Simulation summary

[r2SCAN] Mg2SnSiAs4 (space group I-4): electronic permittivity by r2SCAN = 9.17
[r2SCAN] Ir2ZnGe2 (112) (space group P-4c2): work function = 4.62 eV
[HSE06] AgCuMgSiTe4 (space group I-4): formation energy = -0.40 eV per atom
[r2SCAN+rVV10] caesium tungstate (Cs2WO4) (space group Pnma), (210) slab: surface energy = 0.36 J/m²
[r2SCAN] Hf9Ta7N24 (111) (space group P-1): ionization potential = 5.65 eV
[r2SCAN] Ti4Ta2O13 (space group C2/m): formation energy = -3.21 eV per atom
[HSE06] OsTeSe (space group P213): calculated least direct gap = 0.78 eV, calculated band gap with spin-orbit coupling = 0.47 eV
[r2SCAN] Ra2P2S6 (space group P21/c), (101) surface: surface energy = 0.27 J/m²
[r2SCAN] CsLiMg3(BF4)8 (space group P-1): formation energy = -3.27 eV per atom
[r2SCAN] K3SbO (012) (space group P1) (remark: may be polar): surface energy = 0.24 J/m²
[r2SCAN+U] CuBeAlO4 (121) (space group Pnma): ionization potential = 6.97 eV
[r2SCAN] tricobalt boride (Co3B) (space group I4/mcm), (213) slab: work function = 4.81 eV
[r2SCAN] Hf3NiAs7 (space group Pnma): calculated band gap = 0.00 eV
[r2SCAN] Zr4Co7Si6 (space group Im-3m): calculated band gap = 0.00 eV
[PBEsol against the same structure relaxed again] cupric selenide (CuSe) (space group P63mc), compare: structure: energy in PBEsol above the lower structure in its try's report = 40 meV per atom
[r2SCAN] Ho2ScOs7B2 (10-11) (space group R3m): surface energy = 2.45 J/m²